Calculated properties

| Compound | System | Method | Remark | As 3d5/2 core ionization energy (vacuum-level reference, calibrated using one measured peak) [eV] |
|---|---|---|---|---|
| GaAs(100)-(2×2), ending in As dimers with one H each | surface As atom (bonded to 2 Ga and As; level with the surface's top heavy atom; one of 4 alike) | r2SCAN ΔSCF on r2SCAN+rVV10 geometries | its lab check passed, but had no case like this; its calibration, in a metal, may not carry over | 45.59 |